Compound, Space group, System, Theory, Remark, γ_surf [J m-2]
(202̄5)-oriented MgNi₃Cu₂ surface, R3m, -, r²SCAN, -, 1.8
MgIn2, I4/mmm, (001) surface, r²SCAN+rVV10, -, 0.7
(101)-oriented dibarium ferrite surface, P4/mmm, -, r²SCAN, -, 0.8
(103)-oriented Ba₃Y₂MoO₉ surface, Immm, -, r²SCAN, -, 0.9
(112)-oriented Ti₄Ru₃Pt surface, Pmmm, -, r²SCAN, -, 2.1
(010)-oriented YSnGe surface, Cmcm, -, r²SCAN, -, 1.0
(010)-oriented Ca₇Ta₁₆TeO₄₈ surface, Cm, -, r²SCAN, -, 0.9
(011̄2)-oriented Co₂Ga₂GeSb surface, R3m, without spin polarization, GGA-PBEsol, -, 1.0
(110)-oriented CaInTe₂ surface, P4/mmm, -, r²SCAN+rVV10, -, 0.4
(001)-oriented Ti₄GaN₂ surface, Cmcm, -, r²SCAN, -, 2.2
(001)-oriented In₂SbAs surface, I4̄2d, -, r²SCAN+rVV10, -, 0.8
(111)-oriented Zr₃Se surface, P4₂/n, -, r²SCAN, -, 1.5
(110)-oriented Lu₂NiGe₆ surface, C2/m, without spin polarization, r²SCAN, -, 1.2
(001)-oriented Mg₂ZnO₃ surface, P4/mmm, -, r²SCAN, -, 1.0
(132)-oriented KCuTiS₃ surface, Cmcm, -, r²SCAN, -, 0.4
(102)-oriented Zn₂PdO₄ surface, P4₁22, -, r²SCAN, may be polar, 1.6